Computed values

Crystal & Space group & Theory & Density of electronic states g(E) within roughly 0.4 eV on either side of the Fermi level [states/eV per atom] \\
\hline
Ca₃Cu₂Ni₂As₄ & No. 164 & r2SCAN+rVV10 & 0.366 \\
Pt7Cu5 & C2 & DFT (PBEsol) & 0.913 \\